Calculated properties

compound  case  theory  remark  result
baddeleyite-type hafnium(IV) oxide  complex formed by a Nb-for-Hf substitution and a F-for-O substitution, charge +1, spin 1/2, on the O site with 3 Hf at a mean 2.08 Å, about C1 symmetry, nucleus: Hf with 7 O at 2.03 to 2.28 Å, 3.35 Å from the atom with the most spin  DD-PBE0 on HSE06 geometries  -  integrated spin magnetization in the atom's Voronoi volume 0.002 electrons
gas-phase ligand exchange Ti(N(CH3)2)2Cl2 + Si2H6 → TiH(N(CH3)2)2Cl + SiH3SiH2Cl  -  ωB97X-D3(BJ)  -  internuclear separation of the reacting Ti–Cl bond in the first reactant 2.23 Å; Mayer bond order (MBO) of the reactive Ti–Cl bond in the first reactant 1.03; Hirshfeld stockholder charge of the first reactant's titanium atom 0.45 e; length of the reacting Si–H bond in the second reactant 1.49 Å; Mayer bond order in reactant 2 of the Si–H bond involved in the reaction 0.95; Hirshfeld atomic charge of Si at the reaction center in reactant 2 0.2 e
solution-phase reaction Br2 + Cd(OH)(TeH)(H2O)2 → TeHBr + CdBr(OH)(H2O)2 (solvent: water)  undissociated molecules at 1 mol/L in pure water, no explicit solvent  PBE0-D3(BJ)/SMD//B3LYP-D4  checked against only a few measurements  free energy of reaction ΔG_r (T = 25 °C) -147.1 kJ/mol
β phase of the clean GaAs(001)-c(4×4) surface  neutral S atom on As's site, 1.28 nm² cell  r2SCAN+rVV10  -  mean bond distance from S in the top atomic layer to neighbouring host atoms 2.33 Å; mean host–S bond length, layer 4 2.45 Å; mean S-host bond distance (S in the 6th atomic layer) 2.47 Å; mean length of the S atom's bonds to the host (in the eighth atomic layer) 2.46 Å
reaction MoCp(CO)2(NO)* → MoCp(CO)(NO)* + CO* on Mo(321) precovered with 10.8 NH per nm²  1.67 nm² cell  r2SCAN+rVV10//rev-vdW-DF2  the same calculation in rev-vdW-DF2 missed its lab check on clean surfaces' barriers; the saddle has no imaginary mode on a rigid slab; an earlier saddle may be higher; it binds differently on the clean surface; the top lies below the separated reactants or products  coverage-induced shift of the transition-state energy from its clean-surface value, both relative to the gas phase 4.10 eV
regular Si-Si bond with added 2 F near the interface of SiO2 on relaxed Si0.25Ge0.75(001)  0.7 Å into the Si0.25Ge0.75 from interface 2  HSE06  one site in one model  total spin magnetization in charge state +2 0.00 Bohr magnetons
amorphous gallium zinc oxide with an atomic Ga:Zn ratio of 2:1  Ga atom (bonded to 4 O; 2.84 Å from the defect) at interstitial H (charge -1; as a hydroxyl; nearest metals Ga at 2.4 Å, Ga at 2.5 Å, Ga at 2.6 Å, Ga at 2.8 Å and Zn at 3.0 Å)  r²SCAN  such values missed their lab check; a learned potential made the glass; metals trap two of the electrons; includes a lasting rearrangement of the glass  C_Q (e²qQ/h) of ⁷¹Ga 17.0 MHz; EFG asymmetry parameter η 0.53
the W adatom on Si-terminated C11b WSi2(001)  ideal cut, lowest-energy termination  GGA-PBEsol  the same calculation in r2SCAN missed its lab check on pure metals' adatoms; its lowest form is W on Si's site plus Si adatom; a lower path may exist; this ideal face wouldn't be stable in equilibrium  diffusion barrier E_m 1.45 eV; migration barrier counted from the lowest metastable state on its path 1.12 eV; saddle-point energy relative to the unreconstructed defect 0.18 eV